DFT results

When ordered K0.5Li0.5Sn2Cl5 [I422] is calculated with DFT-r2SCAN (remark: doubtful), the electron effective mass m* is 0.54 m_e.
When BiSbSe3 [Cm] is calculated with DFT-PBEsol, the electron effective mass m* is 0.11 m_e.
When Ge2Sn3ZnO6 [P4mm] (at 1 GPa) is calculated with r2SCAN+rVV10, the electron effective mass m* is 0.36 m_e.
We ran DFT (LDA) on Ga4Sb3PS4 [Cm] and found that its electron effective mass m* is 0.38 m_e.